Computed values

## SrB4S7 in Pmn21, at 600 K
r²SCAN results
lattice thermal conductivity within one 100 nm grain (a): 1.4 W/(m K)
lattice thermal conductivity within one 100 nm grain (b): 2.2 W/(m K)
lattice thermal conductivity within one 100 nm grain (c): 2.4 W/(m K)

## infinite-layer SrCuO2, at a temperature of 300 K
r²SCAN results
lattice thermal conductivity within one 100 nm grain (a): 8.2 W/(m K)
lattice thermal conductivity within one 100 nm grain (b): 8.2 W/(m K)
lattice thermal conductivity within one 100 nm grain (c): 4.7 W/(m K)

## Tl2Zr3OF12 in R-3m, at a temperature of 300 K
r²SCAN results
lattice thermal conductivity within one 100 nm grain (a): 0.98 W/(m K)
lattice thermal conductivity within one 100 nm grain (b): 0.98 W/(m K)
lattice thermal conductivity within one 100 nm grain (c): 0.49 W/(m K)

## MnSbO4 in Cmmm, at a temperature of 300 K
r²SCAN+U results
lattice thermal conductivity within one 100 nm grain (a): 17 W/(m K)
lattice thermal conductivity within one 100 nm grain (b): 6.5 W/(m K)
lattice thermal conductivity within one 100 nm grain (c): 41 W/(m K)

## BiCoIrO6 in P42nm, at a temperature of 300 K
r²SCAN+U results
lattice thermal conductivity within one 100 nm grain (a): 6.4 W/(m K)
lattice thermal conductivity within one 100 nm grain (b): 6.4 W/(m K)
lattice thermal conductivity within one 100 nm grain (c): 5.5 W/(m K)

## CrMoSe4 in P-6m2, at a temperature of 600 K
r²SCAN+rVV10 results
remark: metallic, and in good metals electrons carry most of the heat; the lattice part leaves out scattering by electrons, so may be too high
lattice thermal conductivity within one 100 nm grain (a): 12 W/(m K)
lattice thermal conductivity within one 100 nm grain (b): 12 W/(m K)
lattice thermal conductivity within one 100 nm grain (c): 0.30 W/(m K)

## ordered Hg0.5Zn0.5S in Pmc21, at a temperature of 300 K
r²SCAN results
lattice thermal conductivity within one 100 nm grain (a): 2.2 W/(m K)
lattice thermal conductivity within one 100 nm grain (b): 0.75 W/(m K)
lattice thermal conductivity within one 100 nm grain (c): 1.0 W/(m K)

## Sr3Cr2O6 in I4/mmm, at a temperature of 300 K
r²SCAN+U results
lattice thermal conductivity within one 100 nm grain (a): 4.8 W/(m K)
lattice thermal conductivity within one 100 nm grain (b): 4.8 W/(m K)
lattice thermal conductivity within one 100 nm grain (c): 2.3 W/(m K)

## La3GaO6 in Cmc21, at a temperature of 600 K
r²SCAN results
lattice thermal conductivity within one 100 nm grain (a): 1.4 W/(m K)
lattice thermal conductivity within one 100 nm grain (b): 1.3 W/(m K)
lattice thermal conductivity within one 100 nm grain (c): 1.8 W/(m K)

## YSbSe3 in P21/m, at a temperature of 300 K
r²SCAN+rVV10 results
lattice thermal conductivity within one 100 nm grain (a): 1.9 W/(m K)
lattice thermal conductivity within one 100 nm grain (b): 3.9 W/(m K)
lattice thermal conductivity within one 100 nm grain (c): 0.42 W/(m K)

## Ga2O(PO4) in P-1, at a temperature of 600 K
r²SCAN results
lattice thermal conductivity within one 100 nm grain (a): 1.9 W/(m K)
lattice thermal conductivity within one 100 nm grain (b): 1.3 W/(m K)
lattice thermal conductivity within one 100 nm grain (c): 1.7 W/(m K)

## ZnCrN2 in Pna21, at a temperature of 300 K
r²SCAN results
lattice thermal conductivity within one 100 nm grain (a): 11 W/(m K)
lattice thermal conductivity within one 100 nm grain (b): 10 W/(m K)
lattice thermal conductivity within one 100 nm grain (c): 11 W/(m K)